{"formula": "otherwise H-covered Si(110)", "case": "band of the Si-H stretch of SiH bonded to three Si (2 modes per cell) at the reacting site before the step PH3(g) → PH2* + H* (at two bonded surface atoms (bare Si and bare Si)), 1.3 nm² cell", "xc": "PBEsol", "remark": "not checked against measurements; rough, from few k-points", "sum of the two in-plane components of the infrared intensity per cell [km/mol]": 160}
{"formula": "Q³ α-cristobalite SiO2(101) surface (4.9 SiOH nm⁻²)", "case": "band of the bend of OH bonded to two Hf (mixed with the Hf-O stretch of OH bonded to two Hf; the lower in wavenumber of 2 such; one mode per cell) at the reacting site after the step Hf-O-H* + HfCl4 → Hf-O-HfCl3* + HCl (earlier: HfCl4 binds at O-H and loses Cl as HCl, then H2O replaces the grafted group's Cl with OH, releasing HCl (three times)), 1.6 nm² cell", "xc": "r2SCAN+rVV10", "remark": "not checked against measurements; the product may have lower forms", "IR band intensity per simulation cell (electric field along the surface normal) [km/mol]": 85}